Relaxed structures from a DFT study of these cases:
- C on O's site with added H near the interface of amorphous HfO2 on amorphous In3GaZn2O8
- C on O's site near the interface of amorphous HfO2 on amorphous In3GaZn2O8

They can include metastable forms and reference structures, such as a clean host or a free molecule. Learned potentials proposed many of the starting structures, and made any amorphous part.

A periodic cell (CGa10HHf40In30O159Zn20, net moment 1 μB), relaxed in r2SCAN:
261
Lattice="11 0 0 0 11 0 0 0 26.6804" pbc="T T T"
O 7.895 0.991 0.015
O 4.302 5.783 0.34
In 1.705 9.306 0.257
O 5.01 0.043 0.546
Ga 0.838 4.137 0.728
O 3.455 8.322 0.762
In 9.636 1.854 0.949
O 10.49 5.42 0.885
Zn 5.018 1.929 1.003
O 0.384 7.828 1.126
O 6.943 5.36 1.428
O 7.48 9.632 1.436
Zn 6.904 7.511 1.477
O 8.861 7.348 1.605
In 9.654 9.396 1.822
O 0.542 2.699 1.911
O 0.744 10.249 1.923
O 1.921 5.122 2.014
In 4.753 9.591 2.042
In 1.843 1.026 2.095
In 3.638 6.569 2.132
Zn 7.246 0.438 2.151
O 3.51 2.284 2.314
In 8.834 5.276 2.297
Ga 0.717 6.529 2.421
O 9.248 0.412 2.485
Zn 5.884 4.167 2.453
O 6.25 2.281 2.602
O 9.031 3.199 2.706
O 5.352 7.677 2.779
O 3.144 10.582 3.127
Zn 2.979 3.87 3.29
O 2.076 7.431 3.354
O 4.55 5.069 3.481
O 5.872 10.733 3.46
O 10.528 5.837 3.648
Zn 4.584 1.196 3.667
In 1.566 9.364 3.791
In 10.869 3.478 3.926
O 10.345 9.086 3.94
Zn 7.695 2.424 3.975
O 0.656 1.361 4.181
O 7.881 5.57 4.23
In 9.957 0.167 4.55
In 5.784 6.608 4.648
In 9.28 7.323 4.652
O 7.357 8.082 4.758
O 1.825 3.814 4.89
O 7.998 0.724 4.954
In 6.762 9.937 5.224
O 4.011 1.84 5.363
O 9.74 3.659 5.646
O 6.987 3.048 5.714
O 3.788 6.925 5.655
In 1.82 1.822 5.911
Ga 7.984 4.629 5.885
O 2.016 9.576 6.048
O 4.856 9.616 6.118
In 2.591 5.308 6.235
O 6.267 5.522 6.333
Zn 5.211 3.272 6.539
O 9.965 7.786 6.55
Ga 4.265 0.344 6.593
Ga 3.533 8.431 6.643
O 10.39 10.932 6.555
C 2.379 10.863 6.745
In 7.601 1.376 7.013
Zn 0.152 9.2 6.994
O 7.434 10.293 7.185
O 5.498 1.4 7.44
O 3.767 4.131 7.432
O 8.745 5.263 7.498
O 0.992 5.507 7.486
In 10.529 3.962 7.671
H 1.856 10.873 7.691
O 0.927 2.279 7.895
Ga 9.133 7.001 7.956
O 9.064 2.318 8.109
Zn 6.403 5.945 8.166
O 2.936 8.03 8.326
In 10.371 0.603 8.517
O 6.322 4.015 8.812
O 7.527 7.515 8.752
O 0.539 9.735 8.872
Zn 1.466 6.663 9
In 7.016 9.658 9.078
O 10.415 6.997 9.298
Zn 5.328 1.219 9.396
Zn 1.992 2.117 9.477
In 4.33 4.414 9.465
O 4.851 10.299 9.623
O 7.223 1.084 9.667
In 2.629 9.633 9.679
O 9.068 9.989 9.717
In 7.994 3.328 9.755
O 10.051 4.213 9.82
O 5.274 6.379 9.822
O 3.927 2.414 9.868
O 2.658 5.566 10.232
Ga 10.495 8.778 10.249
O 10.431 1.197 10.493
O 2.28 0.444 10.613
O 1.374 7.971 10.697
Ga 9.805 5.881 10.795
In 7.016 7.035 10.974
In 3.784 7.109 11.135
O 6.638 9.071 11.145
In 8.519 0.513 11.208
O 8.015 5.233 11.187
O 1.616 2.912 11.261
O 9.171 7.639 11.341
In 10.552 3.011 11.628
Ga 5.143 10.081 11.586
O 3.536 9.084 11.69
Zn 0.768 0.376 11.822
O 8.444 2.639 11.755
In 3.581 1.887 11.931
O 4.04 4.016 12.138
In 2.034 4.752 12.132
O 10.847 9.658 12.058
O 5.43 0.852 12.226
O 10.878 5.214 12.191
O 5.421 6.718 12.551
In 1.369 8.315 12.796
Zn 8.046 4.186 12.905
O 8.094 10.68 13.037
O 10.803 1.478 13.147
In 9.153 8.778 13.105
O 2.604 6.557 13.19
Ga 4.99 5.06 13.275
O 2.576 0.925 13.516
O 5.232 9.825 13.684
O 6.404 4.055 13.81
O 10.728 7.481 13.875
O 1.222 3.893 13.977
Zn 5.887 8.01 13.993
O 7.743 7.689 14.082
Hf 6.371 0.404 14.223
Zn 3.391 10.332 14.328
O 9.212 4.55 14.41
Hf 10.982 5.565 14.388
Zn 9.77 0.682 14.661
Hf 1.177 1.987 14.691
O 2.252 8.737 14.689
O 4.326 5.276 15.012
O 5.198 1.907 15.092
O 8.079 0.42 15.403
Hf 3.152 6.968 15.365
O 0.478 10.908 15.369
Zn 8.296 6.697 15.575
O 10.435 2.386 15.669
O 4.911 7.957 15.678
Hf 5.822 3.878 15.783
O 1.496 5.894 15.841
O 2.461 2.349 16.219
O 5.861 10.75 16.182
O 10.003 5.933 16.255
O 3.116 10.705 16.274
O 7.487 2.789 16.385
Hf 9.265 3.837 16.434
O 6.948 5.441 16.381
Hf 1.368 9.719 16.668
Hf 4.344 1.182 16.852
O 7.654 7.933 17.05
Hf 5.826 8.925 17.205
Hf 7.798 0.907 17.328
O 4.645 3.393 17.346
O 2.519 7.815 17.295
O 10.809 8.277 17.372
O 0.146 4.098 17.589
Hf 0.652 6.404 17.662
O 9.493 10.679 17.661
Hf 2.034 3.306 17.903
O 8.633 4.641 18.214
O 5.954 1.27 18.321
O 9.248 2.075 18.251
Hf 7.086 6.014 18.348
Hf 9.052 8.803 18.336
O 5.316 7.387 18.434
O 4.498 9.905 18.515
O 7.236 10.02 18.523
O 1.297 10.662 18.467
O 3.367 1.865 18.672
O 2.191 5.174 18.716
O 0.906 2.131 19.121
Hf 10.495 0.562 19.23
O 5.979 4.81 19.335
Hf 5.24 2.994 19.447
Hf 10.058 3.676 19.438
Hf 3.601 8.149 19.357
O 10.683 5.868 19.502
O 8.351 7.186 19.492
O 1.487 7.718 19.735
O 10.016 9.485 19.999
Hf 5.911 10.704 20.037
Hf 2.51 0.667 20.09
O 6.831 2.448 20.513
Hf 1.531 5.779 20.638
O 3.626 6.582 20.645
O 4.526 1.041 20.728
O 9.838 1.941 20.71
O 8.725 4.502 20.739
O 2.729 9.701 20.724
O 5.098 9.049 20.913
O 0.648 0.179 21.005
O 0.498 3.993 21.034
O 4.283 3.695 21.134
Hf 9.296 6.352 21.147
Hf 0.71 9.073 21.188
O 7.351 10.681 21.376
O 2.308 1.923 21.713
O 0.101 6.99 21.879
Hf 7.491 3.492 22.003
Hf 0.33 2.144 22.085
O 8.037 7.631 22.089
Hf 4.395 5.504 22.209
O 6.408 5.213 22.378
O 2.259 5.652 22.532
Hf 3.916 9.141 22.588
Hf 4.153 2.158 22.654
Hf 8.216 9.547 22.66
O 1.969 8.573 22.815
O 10.227 9.421 22.797
O 4.202 0.038 23.118
O 8.844 5.379 23.089
O 6.189 2.37 23.266
O 8.89 2.619 23.29
O 4.816 7.379 23.266
O 4.03 4.067 23.616
O 0.61 0.689 23.733
O 0.445 3.263 23.802
Hf 7.24 6.609 23.794
Hf 1.35 6.884 23.824
O 7.264 8.671 24.244
O 8.604 10.939 24.272
Hf 9.739 4.203 24.532
O 3.222 1.852 24.556
Hf 7.508 1.73 24.706
Hf 10.508 10.262 24.692
O 10.918 5.927 24.89
O 3.731 9.205 24.86
O 6.125 0.21 24.961
O 5.736 5.808 25
O 2.803 6.321 25.039
O 0.595 8.518 25.234
Hf 4.113 0.125 25.268
Hf 1.187 1.903 25.286
O 8.062 3.531 25.51
O 8.376 6.308 25.496
Hf 3.87 4.353 25.586
Hf 4.481 7.406 25.614
Hf 7.3 9.878 26.059
O 10.829 0.578 26.206
O 10.616 3.137 26.182
O 9.301 9.151 26.192
O 5.329 3.189 26.308
O 2.175 3.552 26.278
Zn 6.791 4.747 26.298
Hf 10.019 7.128 26.341
O 2.367 0.345 26.488
O 6.047 8.305 26.531

A periodic cell (CGa10HHf40In30O159Zn20, net moment 1 μB), relaxed in r2SCAN:
261
Lattice="11 0 0 0 11 0 0 0 26.6804" pbc="T T T"
O 4.33 5.733 0.329
In 1.718 9.266 0.267
O 5.056 0.006 0.521
Ga 0.849 4.084 0.744
O 3.462 8.263 0.73
O 10.528 5.404 0.909
In 9.631 1.835 0.95
Zn 5.075 1.884 1.032
O 0.386 7.81 1.132
O 6.971 5.307 1.438
Zn 6.909 7.43 1.44
O 7.473 9.637 1.459
O 8.857 7.332 1.595
In 9.641 9.393 1.813
O 0.561 2.627 1.922
O 0.729 10.223 1.934
In 1.882 0.971 2.012
O 1.931 5.028 2.034
In 4.823 9.509 1.97
In 3.659 6.498 2.111
Zn 7.254 0.406 2.245
O 3.548 2.215 2.339
In 8.861 5.274 2.315
Ga 0.727 6.465 2.393
O 9.265 0.419 2.501
Zn 5.913 4.112 2.471
O 6.344 2.248 2.556
O 9.085 3.206 2.735
O 5.377 7.611 2.757
O 3.145 10.466 2.993
Zn 3.028 3.8 3.326
O 2.115 7.344 3.277
O 4.584 5.022 3.487
O 5.836 10.681 3.483
Zn 4.409 0.967 3.702
O 10.524 5.867 3.654
In 1.567 9.258 3.746
In 10.929 3.476 3.927
O 10.277 9.087 3.897
Zn 7.727 2.406 3.969
O 7.9 5.628 4.238
O 0.7 1.381 4.293
In 9.988 0.156 4.56
In 5.782 6.588 4.66
In 9.235 7.374 4.657
O 8.006 0.681 4.942
O 1.86 3.874 4.903
O 7.279 8.102 4.854
O 3.765 1.653 5.33
In 6.639 9.953 5.309
O 9.816 3.711 5.642
O 7.079 3.085 5.682
O 3.878 6.947 5.692
O 1.795 9.116 5.788
Ga 8.079 4.65 5.86
In 1.799 1.923 6.021
O 4.683 9.796 6.201
In 2.64 5.362 6.258
O 6.294 5.49 6.353
O 9.864 7.885 6.547
O 10.528 10.992 6.544
Ga 3.372 8.502 6.56
Ga 4.229 0.528 6.769
Zn 5.486 3.555 6.834
In 7.66 1.399 6.974
Zn 0.236 9.18 6.951
O 7.411 10.329 7.213
H 1.739 10.975 7.295
O 5.595 1.565 7.404
O 3.775 4.156 7.465
O 8.773 5.303 7.479
O 1.008 5.582 7.458
In 10.554 4.034 7.688
C 2.628 0.325 7.823
O 0.912 2.367 7.886
Ga 9.12 7.046 7.955
O 9.106 2.34 8.078
Zn 6.368 6.033 8.171
O 2.927 8.072 8.311
In 10.346 0.574 8.526
O 6.314 4.065 8.785
O 7.516 7.542 8.762
O 0.461 9.704 8.865
Zn 1.461 6.756 8.977
In 7.019 9.655 9.113
O 10.4 7.005 9.29
Zn 5.411 1.281 9.387
Zn 2.115 1.906 9.396
In 4.297 4.429 9.533
In 2.639 9.813 9.544
O 5.004 10.365 9.638
O 7.289 1.229 9.695
In 8.006 3.352 9.745
O 9.031 10.025 9.746
O 10.041 4.241 9.804
O 5.269 6.393 9.815
O 3.988 2.414 9.892
O 2.643 5.626 10.214
Ga 10.488 8.785 10.257
O 10.458 1.193 10.486
O 1.353 7.998 10.709
O 2.323 0.449 10.823
Ga 9.794 5.898 10.79
In 6.993 7.038 11.012
In 3.748 7.204 11.036
In 8.534 0.563 11.234
O 1.653 2.964 11.161
O 7.997 5.24 11.167
O 6.656 9.064 11.209
O 9.16 7.645 11.336
In 10.612 3.023 11.582
O 3.548 9.143 11.609
Ga 5.163 10.114 11.59
O 8.51 2.682 11.766
Zn 0.745 0.366 11.863
In 3.581 1.913 11.954
O 4.048 4.059 12.096
In 2.03 4.787 12.1
O 10.802 9.671 12.07
O 10.87 5.233 12.181
O 5.454 0.885 12.251
O 5.356 6.76 12.528
In 1.349 8.337 12.79
Zn 8.061 4.196 12.906
O 8.089 10.711 13.046
In 9.117 8.791 13.098
O 10.821 1.505 13.152
O 2.543 6.569 13.227
Ga 4.977 5.098 13.257
O 2.635 1.013 13.609
O 5.212 9.85 13.688
O 6.401 4.103 13.793
O 10.704 7.507 13.882
O 1.229 3.92 13.953
Zn 5.856 8.031 13.978
O 7.711 7.685 14.063
Hf 6.368 0.421 14.221
Zn 3.384 10.365 14.347
O 9.207 4.599 14.413
Hf 10.989 5.593 14.38
Zn 9.775 0.718 14.673
Hf 1.186 2.032 14.696
O 2.24 8.771 14.685
O 4.318 5.293 15
O 5.209 1.934 15.096
Hf 3.135 6.98 15.346
O 8.081 0.435 15.408
O 0.479 10.943 15.381
Zn 8.293 6.712 15.562
O 10.427 2.425 15.671
O 4.894 7.972 15.675
Hf 5.822 3.9 15.767
O 1.492 5.903 15.854
O 2.46 2.389 16.237
O 5.853 10.767 16.186
O 10.005 5.958 16.263
O 3.113 10.727 16.301
O 7.489 2.809 16.381
Hf 9.258 3.87 16.431
O 6.952 5.455 16.382
Hf 1.363 9.741 16.667
Hf 4.343 1.214 16.848
O 7.646 7.949 17.045
Hf 5.815 8.938 17.198
Hf 7.793 0.924 17.327
O 4.668 3.413 17.349
O 2.509 7.831 17.299
O 10.803 8.296 17.377
O 0.136 4.113 17.604
Hf 0.646 6.426 17.666
O 9.487 10.69 17.666
Hf 2.019 3.323 17.922
O 8.624 4.651 18.223
O 5.946 1.28 18.32
O 9.241 2.081 18.263
Hf 7.076 6.025 18.348
Hf 9.043 8.814 18.334
O 5.307 7.391 18.427
O 4.495 9.904 18.53
O 7.23 10.031 18.525
O 1.292 10.672 18.477
O 3.365 1.888 18.68
O 2.188 5.189 18.727
O 0.896 2.136 19.133
Hf 10.486 0.566 19.237
Hf 3.591 8.15 19.345
Hf 5.243 3.005 19.44
Hf 10.047 3.681 19.439
O 5.98 4.826 19.357
O 10.677 5.877 19.511
O 8.344 7.195 19.493
O 1.476 7.723 19.74
O 10.011 9.488 20.003
Hf 5.91 10.705 20.039
Hf 2.507 0.669 20.085
O 6.83 2.444 20.509
Hf 1.525 5.784 20.643
O 4.523 1.041 20.73
O 9.828 1.944 20.72
O 8.722 4.507 20.747
O 3.621 6.595 20.654
O 2.726 9.702 20.728
O 5.103 9.049 20.922
O 0.644 0.183 21.011
O 0.493 3.995 21.041
O 4.281 3.692 21.133
Hf 9.293 6.358 21.142
Hf 0.706 9.076 21.191
O 7.346 10.677 21.39
O 2.305 1.923 21.715
O 0.099 6.987 21.89
Hf 7.49 3.484 21.999
Hf 0.327 2.146 22.081
O 8.03 7.625 22.098
Hf 4.398 5.497 22.2
O 6.411 5.206 22.386
O 2.263 5.643 22.537
Hf 4.153 2.15 22.645
Hf 3.914 9.133 22.582
Hf 8.207 9.54 22.671
O 1.966 8.566 22.821
O 10.221 9.411 22.803
O 4.196 0.031 23.116
O 8.855 5.377 23.098
O 6.189 2.364 23.263
O 8.891 2.616 23.292
O 4.807 7.365 23.276
O 4.035 4.059 23.613
O 0.61 0.676 23.733
O 0.442 3.251 23.814
Hf 7.255 6.594 23.801
Hf 1.354 6.873 23.825
O 7.267 8.656 24.268
O 8.611 10.929 24.274
Hf 9.735 4.201 24.539
O 3.22 1.842 24.56
Hf 7.514 1.72 24.698
Hf 10.51 10.251 24.694
O 6.132 0.196 24.937
O 10.927 5.916 24.901
O 3.744 9.196 24.859
O 5.755 5.794 25.004
O 2.804 6.304 25.052
O 0.593 8.507 25.242
Hf 4.125 0.116 25.258
Hf 1.183 1.893 25.275
O 8.067 3.515 25.519
O 8.39 6.284 25.509
Hf 3.875 4.31 25.583
Hf 4.484 7.382 25.593
Hf 7.291 9.886 26.075
O 10.846 0.566 26.212
O 10.616 3.126 26.199
O 9.299 9.146 26.209
O 5.33 3.142 26.307
O 2.182 3.516 26.285
Zn 6.779 4.709 26.305
Hf 10.029 7.12 26.346
O 2.385 0.316 26.509
O 6.033 8.301 26.565
O 7.914 0.971 26.674

A periodic cell (CGa10HHf40In30O159Zn20, charge +1, net moment 2 μB), relaxed in r2SCAN:
261
Lattice="11 0 0 0 11 0 0 0 26.6804" pbc="T T T"
O 4.314 5.743 0.336
In 1.714 9.264 0.261
O 5.042 0.02 0.526
Ga 0.828 4.098 0.722
O 3.456 8.264 0.737
In 9.61 1.844 0.934
O 10.508 5.412 0.911
Zn 5.021 1.886 1.07
O 0.391 7.798 1.125
O 6.956 5.32 1.429
Zn 6.893 7.421 1.426
O 7.415 9.647 1.47
O 8.844 7.348 1.602
In 9.606 9.404 1.796
O 0.538 2.643 1.885
O 0.69 10.215 1.914
In 1.834 0.971 1.998
O 1.912 5.021 2.036
In 4.842 9.508 1.959
In 3.642 6.506 2.118
Zn 7.204 0.433 2.216
In 8.841 5.284 2.306
O 3.522 2.177 2.412
Zn 5.881 4.121 2.439
Ga 0.711 6.461 2.388
O 9.218 0.422 2.481
O 6.354 2.269 2.534
O 9.072 3.219 2.729
O 5.369 7.609 2.768
O 3.117 10.428 2.944
Zn 2.993 3.8 3.322
O 2.093 7.325 3.301
O 4.563 5.013 3.49
O 5.796 10.71 3.524
O 10.511 5.867 3.659
In 1.544 9.247 3.713
Zn 4.277 0.881 3.77
In 10.916 3.501 3.888
O 10.263 9.095 3.897
Zn 7.71 2.414 3.955
O 0.652 1.356 4.149
O 7.897 5.637 4.238
In 9.964 0.152 4.516
In 5.778 6.582 4.657
In 9.231 7.382 4.661
O 1.833 3.799 4.911
O 7.276 8.103 4.878
O 8.018 0.697 4.957
In 6.651 9.961 5.309
O 3.526 1.415 5.429
O 9.821 3.675 5.636
O 7.069 3.103 5.678
O 3.86 6.912 5.686
Ga 8.093 4.658 5.848
O 1.846 9.21 5.764
In 1.548 1.753 5.992
In 2.635 5.292 6.231
O 4.727 9.754 6.292
O 6.314 5.513 6.366
O 10.76 0.155 6.485
O 9.875 7.971 6.544
Ga 3.374 8.474 6.529
Ga 4.254 0.466 6.845
Zn 5.514 3.604 6.862
Zn 0.29 9.222 6.916
In 7.644 1.436 6.968
O 7.463 10.357 7.208
O 5.578 1.582 7.397
O 8.819 5.345 7.436
O 1.021 5.579 7.444
O 3.811 4.193 7.493
In 10.564 4.045 7.674
H 1.75 10.901 7.675
O 0.929 2.372 7.903
Ga 9.153 7.082 7.94
C 2.67 0.403 7.953
O 9.111 2.343 8.073
Zn 6.381 6.068 8.179
O 2.89 8.098 8.276
In 10.32 0.577 8.526
O 6.345 4.085 8.789
O 7.544 7.56 8.76
O 0.493 9.737 8.837
Zn 1.494 6.728 8.968
In 7.029 9.672 9.097
O 10.433 7.021 9.281
Zn 5.421 1.286 9.406
Zn 2.125 1.984 9.414
In 4.327 4.459 9.545
O 4.985 10.362 9.631
O 7.3 1.205 9.682
In 8.022 3.356 9.749
In 2.647 9.65 9.683
O 9.061 10.035 9.717
O 10.056 4.246 9.792
O 5.287 6.417 9.845
O 4.014 2.439 9.907
O 2.656 5.635 10.232
Ga 10.503 8.799 10.243
O 10.469 1.202 10.483
O 2.334 0.429 10.717
O 1.379 8.038 10.696
Ga 9.814 5.905 10.778
In 7.03 7.057 11.015
In 8.55 0.563 11.237
O 1.666 2.936 11.161
O 8.023 5.251 11.17
In 3.795 7.13 11.187
O 6.69 9.09 11.185
O 9.19 7.66 11.328
In 10.61 3.028 11.589
O 3.593 9.117 11.642
Ga 5.196 10.114 11.6
O 8.506 2.683 11.752
Zn 0.781 0.387 11.854
In 3.619 1.923 11.958
O 4.065 4.073 12.102
In 2.037 4.766 12.108
O 10.833 9.683 12.058
O 5.472 0.889 12.238
O 10.888 5.229 12.166
O 5.441 6.742 12.57
In 1.35 8.329 12.799
Zn 8.058 4.198 12.905
O 8.118 10.715 13.05
O 10.818 1.506 13.137
In 9.148 8.8 13.101
O 2.617 6.583 13.16
Ga 5.005 5.084 13.285
O 2.6 0.962 13.528
O 5.24 9.852 13.681
O 6.408 4.058 13.803
O 1.234 3.905 13.941
O 10.721 7.486 13.863
Zn 5.899 8.042 14.013
O 7.75 7.691 14.067
Hf 6.379 0.432 14.242
Zn 3.399 10.354 14.336
O 9.214 4.57 14.406
Hf 10.982 5.571 14.381
Zn 9.774 0.705 14.659
Hf 1.183 2.006 14.696
O 2.257 8.755 14.669
O 4.325 5.293 15.01
O 5.193 1.923 15.093
O 8.087 0.433 15.412
Hf 3.152 6.991 15.366
O 0.485 10.928 15.359
Zn 8.3 6.715 15.577
O 10.439 2.413 15.658
O 4.909 7.979 15.681
Hf 5.824 3.891 15.785
O 1.496 5.906 15.824
O 2.462 2.372 16.221
O 10.007 5.946 16.25
O 5.86 10.764 16.184
O 3.114 10.717 16.277
O 7.485 2.799 16.381
Hf 9.261 3.854 16.434
O 6.951 5.453 16.378
Hf 1.363 9.735 16.672
Hf 4.341 1.196 16.857
O 7.651 7.947 17.047
Hf 5.824 8.941 17.215
Hf 7.797 0.919 17.336
O 4.653 3.404 17.348
O 2.511 7.829 17.28
O 10.807 8.288 17.368
O 0.144 4.11 17.587
Hf 0.651 6.414 17.655
O 9.491 10.688 17.663
Hf 2.029 3.318 17.91
O 9.25 2.088 18.244
O 8.631 4.654 18.213
O 5.949 1.277 18.322
Hf 7.08 6.024 18.349
Hf 9.052 8.811 18.336
O 5.312 7.395 18.433
O 4.494 9.915 18.524
O 7.234 10.031 18.529
O 1.296 10.673 18.466
O 3.364 1.876 18.674
O 2.19 5.187 18.713
O 0.901 2.14 19.124
Hf 10.492 0.571 19.232
O 5.982 4.818 19.343
Hf 5.239 3.002 19.445
Hf 10.055 3.687 19.435
Hf 3.604 8.158 19.37
O 10.682 5.879 19.499
O 8.345 7.195 19.492
O 1.49 7.727 19.736
O 10.016 9.489 19.999
Hf 5.909 10.712 20.044
Hf 2.506 0.674 20.092
O 6.829 2.441 20.506
Hf 1.528 5.786 20.636
O 4.52 1.045 20.732
O 9.828 1.949 20.705
O 8.719 4.509 20.737
O 3.625 6.587 20.653
O 2.722 9.709 20.735
O 5.09 9.05 20.916
O 0.641 0.187 21.005
O 0.492 3.999 21.034
O 4.282 3.696 21.135
Hf 9.291 6.359 21.143
Hf 0.705 9.078 21.192
O 7.34 10.677 21.392
O 2.3 1.929 21.715
O 0.1 6.989 21.88
Hf 7.486 3.489 21.993
Hf 0.32 2.15 22.077
O 8.024 7.623 22.095
Hf 4.394 5.499 22.209
O 6.406 5.208 22.385
O 2.257 5.644 22.533
Hf 3.906 9.139 22.592
Hf 4.147 2.155 22.651
Hf 8.205 9.536 22.668
O 1.962 8.569 22.824
O 10.219 9.411 22.8
O 4.187 0.037 23.12
O 8.848 5.381 23.089
O 6.185 2.366 23.258
O 8.889 2.617 23.28
O 4.802 7.372 23.28
O 4.03 4.059 23.618
O 0.602 0.679 23.727
O 0.435 3.259 23.806
Hf 7.245 6.596 23.802
Hf 1.345 6.872 23.82
O 7.265 8.657 24.268
O 8.605 10.927 24.267
Hf 9.722 4.205 24.531
O 3.211 1.848 24.564
Hf 7.512 1.714 24.683
Hf 10.504 10.258 24.691
O 6.121 0.196 24.933
O 10.919 5.918 24.901
O 3.729 9.202 24.867
O 5.742 5.795 25.007
O 2.793 6.305 25.051
O 0.576 8.509 25.241
Hf 4.114 0.124 25.264
Hf 1.17 1.903 25.267
O 8.047 3.513 25.502
O 8.386 6.284 25.507
Hf 3.861 4.318 25.588
Hf 4.47 7.384 25.595
Hf 7.276 9.889 26.069
O 10.831 0.58 26.204
O 10.595 3.138 26.183
O 9.285 9.156 26.222
O 2.167 3.523 26.281
Zn 6.763 4.698 26.3
Hf 10.024 7.127 26.34
O 5.295 3.156 26.355
O 2.369 0.322 26.512
O 6.022 8.302 26.56
O 7.903 0.968 26.662
